Formula & Method & Remark & Result \\
\hline
magnesium (0001)/hexagonal lanthanum (0001) interface & r2SCAN+rVV10 & - & work of separation W$_{sep}$ 1.52 J/m^2; closest atomic contact across the interface 3.18 Å; ΔΦ (Mg relative to La) 0.485 eV \\
P63/mmc AgAlO2(10-10) on Fm-3m MgO(100) & r2SCAN+rVV10 & - & work of separation W$_{sep}$ 0.706 J/m^2; closest atomic contact across the interface 2.22 Å; interface dipole 0.00925 eV \\
P63/mmc Be(0001) on R-3m LiPb(11-20) & r2SCAN+rVV10 & - & work of separation W$_{sep}$ 1.44 J/m^2; closest atomic contact across the interface 2.38 Å; ΔΦ (Be relative to LiPb) 1.60 eV \\
Pbcn FeAl3Si2(001) on P42/mnm GeO2(110) & r2SCAN+rVV10 & this method failed a lab check: work of separation & work of separation W$_{sep}$ 2.48 J/m^2 \\
tungsten diselenide (0001)/strontium hydride bromide (001) interface & r2SCAN+rVV10 & - & work of separation W$_{sep}$ 0.230 J/m^2; closest atomic contact across the interface 3.62 Å; interface dipole -0.0226 eV \\
Cmce BaSiN2(010) on P63/mmc MoS2(0001) & r2SCAN+rVV10 & - & work of separation W$_{sep}$ 0.567 J/m^2; closest atomic contact across the interface 3.31 Å; interface dipole -2.77 eV \\
Zr$_{5}$Ge$_{3}$ (10$\bar{1}$0)/ScAl$_{3}$C$_{3}$ (0001) interface & r2SCAN+rVV10 & this method failed a lab check: work of separation & work of separation W$_{sep}$ 2.95 J/m^2 \\
Nb$_{4}$AlC$_{3}$ (0001)/antimony (0001) interface & r2SCAN+rVV10 & - & work of separation W$_{sep}$ 1.95 J/m^2; closest atomic contact across the interface 2.73 Å; ΔΦ (Nb$_{4}$AlC$_{3}$ relative to Sb) 0.319 eV \\
Fm-3m MgS(100) on I-43d Sc4C3(100) & r2SCAN+rVV10 & - & work of separation W$_{sep}$ 0.842 J/m^2; closest atomic contact across the interface 2.55 Å; interface dipole 0.230 eV \\
P63/mcm Hf5Si3(10-10) on C2/m Pt3Si(10-1) & r2SCAN+rVV10 & - & work of separation W$_{sep}$ 4.94 J/m^2; closest atomic contact across the interface 2.34 Å; ΔΦ (Hf$_{5}$Si$_{3}$ relative to Pt$_{3}$Si) -1.56 eV \\
silver (100)/rubidium calcium fluoride (100) interface & r2SCAN+rVV10 & this method failed a lab check: work of separation & work of separation W$_{sep}$ 0.427 J/m^2 \\
cubic tantalum nitride (100)/trinickel phosphide (100) interface, lattice match 2 & r2SCAN+rVV10 & - & work of separation W$_{sep}$ 3.30 J/m^2; closest atomic contact across the interface 1.90 Å; ΔΦ (TaN relative to Ni$_{3}$P) -1.71 eV \\